1. spinel cadmium gallate (Fd$\bar{3}$m), temperature: 300, bands: hse06, carriers: electrons, doping: 19: phonons at Γ and the response to a field (r2SCAN) static dielectric constant used in AMSET 11.1, polar phonon effective energy ħω_eff 70 meV
2. PbTeZr$_6$ (Pm$\bar{3}$): anisotropic Eliashberg theory in r2SCAN r2SCAN superconducting critical temperature from the anisotropic Eliashberg equations 14.0 K
3. rutile manganese dioxide: r²SCAN shear modulus G 119 GPa, modulus of elasticity 308 GPa
4. K2ZnV2O7 (C2/c): r2SCAN+U cell volume per atom 16 Å3/atom
5. CoMg$_{19}$O$_{20}$ (P4/mmm): r2SCAN+U cell volume per atom 9 Å3/atom
6. low-temperature tetragonal La$_2$NiO$_4$: r2SCAN+U, with HSE06's ε∞ highest phonon frequency at Γ with the non-analytical term correction 687 cm^-1, maximum refractive index n over all polarization directions 2.19
7. alpha-PbO2-type SnO2 (Pbcn): r2SCAN+rVV10 magnetic moment 0.0 μB per atom
8. Al$_3$GeMgN$_5$ (P2$_1$): r²SCAN (remark: without LO-TO splitting) top zone-centre optical mode 871 cm^-1